compound & space group & functional & volume [Å³ per atom] \\
\hline
strontium hexafluorosilicate & #166 & r2SCAN+rVV10 & 11 \\
CdHfCl6 & P-31c & r2SCAN+rVV10 & 26 \\
NaTlBi4 & #63 & r2SCAN+rVV10 & 31 \\
Ca7PbZn24O32 & P1 & B3LYP & 14 \\